The (1 1 0) surface of Ca<sub>3</sub>CuN<sub>2</sub>O in P4/mmm (film 7.4 angstroms in thickness) was studied in HISS, where its E<sub>vac</sub> − E<sub>F</sub> equals 3.53 eV. The (100) surface of TaGa2Al in I4/mmm (15.2 Å film) was studied in HSE03, where its E<sub>vac</sub> − E<sub>F</sub> equals 4.26 eV. Within DFT (PBEsol), the (0001) surface of YHg<sub>3</sub> in P6<sub>3</sub>/mmc (film 9.7 angstroms in thickness) is found to have an E<sub>vac</sub> − E<sub>F</sub> of 3.99 eV. Within DFT-LDA, the (010) surface of AgCu5 in Cmmm (10.9 Å film) is found to have an E<sub>vac</sub> − E<sub>F</sub> of 4.96 eV. Within DFT (PBEsol), the (100) surface of WRh3 in Pmmn (8.6 Å film) is found to have an E<sub>vac</sub> − E<sub>F</sub> of 5.24 eV. Within vdW-DF-C09, a neutral Se vacancy in a sheet of PtPdTe3Se (24-atom cell) (remark: doubtful) is found to have an E<sub>vac</sub> − E<sub>F</sub> of 5.50 eV. A (10-10) film of Ca2Au6Sb (about 11 Å thick (on the ordered crystal's own axes), with Cu for the outermost Au) was studied in r2SCAN meta-GGA, where its E<sub>vac</sub> − E<sub>F</sub> equals 3.60 eV. Within optPBE-vdW, the (1 1 0) surface of FeCoNi in P4/mmm (film 5.2 angstroms in thickness) is found to have an E<sub>vac</sub> − E<sub>F</sub> of 4.80 eV. Within HSE06 hybrid DFT, the (1 0 0) surface of ordered In<sub>0.75</sub>Al<sub>0.25</sub>Sb in C2/m (film 7.0 angstroms in thickness) (remark: doubtful) is found to have an E<sub>vac</sub> − E<sub>F</sub> of 4.09 eV. The (1 0 0) surface of ordered Zr<sub>0.2</sub>Ti<sub>0.8</sub> in I4/m (film 13.1 angstroms in thickness) was studied in HSE06 hybrid DFT, where its E<sub>vac</sub> − E<sub>F</sub> equals 3.59 eV. Within DFT (PBEsol), the (11-20) surface of Li<sub>2</sub>UN<sub>2</sub> in P-3m1 (film 8.6 angstroms in thickness) is found to have an E<sub>vac</sub> − E<sub>F</sub> of 2.50 eV. Within MS-B86bl, the (10-10) surface of HfN in P63/mmc (10.8 Å film) is found to have an E<sub>vac</sub> − E<sub>F</sub> of 3.69 eV. Measurements on HfN (Fm-3m) find a work function of 3.7 eV.